First-principles data

compound & space group & system & functional & remark & (2+/0) level relative to the valence band maximum [eV] & (2+/0) level's depth below the conduction band minimum [eV] \\
\hline
La$_2$O$_5$PtSr & P4/mbm & Vac$_\text{O}$, 2b (0, 0, 0.5) & HSE & further charges may be stable; The perfect crystal gains by a distortion that a defect or a carrier set off in another calculation, so it is probably unstable at 0 K, and these numbers are for the undistorted form & 1.57 & 2.26 \\